DFT results

HSE06 gives ScBiSe (space group No. 129) a computed band-gap energy of 0.0 eV.
r2SCANh predicts that Ga4TeSe2S (space group No. 6) has a computed band-gap energy of 1.7 eV.
PBEsol gives a P-for-N substitution (P_N) (site 3 of 8) in GaAl3B4N8 (space group No. 8) (1 in every 16 substituted) (remark: doubtful: the cell isn't fully relaxed) a computed maximum bandgap in the neighbourhood of the Fermi energy of 1.393 eV and a computed energy gap between occupied and unoccupied states of 1.393 eV.
MACE-MPA-0 (machine-learned potential) predicts that La3ZnCd2Ga9 (space group F222) has a Voigt–Reuss–Hill shear modulus of 33.31 GPa, a VRH Young's modulus of 85.32 GPa, a max. Γ phonon freq. (computed cell) of 234.9 cm^-1, a formation energy referenced to the I-4m2 phases of LaZnGa3 and LaCdGa3 of 1.236 meV/atom, a ν (Hill average) of 0.281 and a speed of sound (longitudinal, polycrystalline) of 3.972 km/s.
HSE06 gives the (11-20) surface of In2Ga2P3As (space group P3m1) (4.0 Å film) a computed band-gap energy of 2.6 eV.
r2SCAN gives neutral Cu on the W site (Cu_W) (12-fold site) in W2RuCuAl4 (space group No. 25) (supercell of 32 atoms) an average DOS within approximately ±0.4 eV of the Fermi level of 0.467 states/eV per atom.
PET-OMat-S (machine-learned potential) gives HfZr3Ir2Ga6 (space group No. 160) a transverse elastic wave velocity in the polycrystal of 2.615 km/s and a θD^el of 337.4 K.
BEEF-vdW predicts that the (100) surface of CrSnO4 (space group I-4m2) (7.6 Å film) has a valence band maximum below the vacuum level of 5.7 eV.
r2SCAN+D3(BJ)+SOC predicts that a Te-for-Se substitution (Te_Se) (next to 1 Hf and 2 Ta) in TiHf2TaSe8 (space group No. 12) (1 in every 24 substituted) (remark: doubtful: it includes the strain energy of another functional's geometry) has an energy of substitution of 0.8 eV.
r2SCAN gives an Y-for-Sn substitution (Y_Sn) in Ti5Sn3 (space group No. 193) (1 in every 12 substituted) an energy of substitution of 3.1 eV.
r2SCAN predicts that a neutral missing Te atom (V_Te) (next to 3 Ni and 1 Ti) in TiNi2Te3 (space group No. 11) (supercell of 24 atoms) has an average DOS within approximately ±0.4 eV of the Fermi level of 0.745 states/eV per atom.
rev-vdW-DF2 gives a 2D sheet of SnTaVS6 (space group No. 8) (1-layer slab) a work function of 5.9 eV.
r2SCAN predicts that a neutral missing P atom (V_P) in CsZn4P2As (space group No. 123) (supercell of 32 atoms) has a maximum local spin moment of 0.070 μB.
r2SCAN+SOC gives a neutral Sr-on-Y antisite (site 1 of 3) in SrY3Zn4 (space group P4/mmm) (32-atom cell, from the pure elements) (remark: doubtful: it includes the strain energy of another functional's geometry) a formation energy E_f of 0.6 eV.
r2SCAN+D3(BJ) predicts that Ga23GeSe12S12 (space group No. 157) (remark: doubtful) has a maximum local spin moment of 0.051 μB.
PBE0 predicts that Pb4SSeTe2 (space group No. 99) has a computed band-gap energy of 1.3 eV.
PET-OMAD-S (machine-learned potential) predicts that the Pd2P(110) surface (space group No. 225) (film 10.0 angstroms in thickness) has a surface energy σ of 0.9 J m⁻².
TM gives a Sb-for-Bi substitution (Sb_Bi) in Zr4Bi3 (space group No. 220) (1 in every 12 substituted) (remark: doubtful: it includes the strain energy of another functional's geometry) an energy of substitution of -0.9 eV.
LDA predicts that the CuGaGe(110) surface (space group No. 216) (film 6.1 angstroms in thickness) has an average DOS within approximately ±0.2 eV of the Fermi level of 0.505 states/eV per atom.
rVV10 gives a neutral missing Te atom (V_Te) in RhTe6Cl3 (space group No. 167) (40-atom cell, μi = μi(pure element)) a formation energy E_f of 1.2 eV.
MACE-MPA-0 (machine-learned potential) predicts that a substitutional W dopant (W_Ni) in Ni (space group No. 225) (1 in every 27 substituted) has an energy of substitution of -0.3 eV.
PBEsol gives Ba2Ga7Sn (space group C222) an average DOS within approximately ±0.4 eV of the Fermi level of 0.289 states/eV per atom.
HSE06 predicts that the (001) surface of MnPt6Ni5 (space group P2/m) (12.9 Å film) has a total magnetic moment per atom of 1.0 μB per atom.
PBEsol predicts that the (11-20) surface of In2PAs (space group P-6m2) (7.7 Å film) (remark: doubtful) has an average DOS within approximately ±0.2 eV of the Fermi level of 0.408 states/eV per atom.
PBEsol predicts that a Re-for-Ta substitution (Re_Ta) in rocksalt TaC (1 in every 16 substituted) has an average DOS within approximately ±0.4 eV of the Fermi level of 0.325 states/eV per atom.
MACE-MPA-0 (machine-learned potential) predicts that the CuBiO3(001) surface (space group No. 14) (film 12.6 angstroms in thickness) has a surface energy σ of 0.3 J m⁻².
PBEsol gives Ba5Cd6 (space group No. 187) an average DOS within approximately ±0.4 eV of the Fermi level of 0.876 states/eV per atom.
HSE12s predicts that the Fe2Co(110) surface (space group No. 139) (film 7.9 angstroms in thickness) (remark: doubtful: the cells may be in different spin or electronic states, so their differences needn't come from the stated change) has a work function of 4.4 eV.
r2SCAN+SOC predicts that Au2Ag (space group No. 139) has an average DOS within approximately ±0.2 eV of the Fermi level of 0.296 states/eV per atom and a mean carrier speed at the Fermi energy of 11.07 10⁵ m/s.
PBEsol predicts that a neutral missing Ni atom (V_Ni) in Fe3PtNi4 (space group No. 139) (32-atom cell, μi = μi(pure element)) has a formation energy E_f of 1.9 eV.
HSE06 predicts that the AuCuZn2(100) surface (space group No. 59) (film 8.8 angstroms in thickness) (remark: doubtful: it includes the strain energy of another functional's geometry) has a surface energy σ of 0.9 J m⁻².
HSE06 predicts that neutral Mo on the Ta site (Mo_Ta) in Ta2NbMoSe8 (space group No. 187) (supercell of 36 atoms) has an average DOS within approximately ±0.4 eV of the Fermi level of 0.423 states/eV per atom.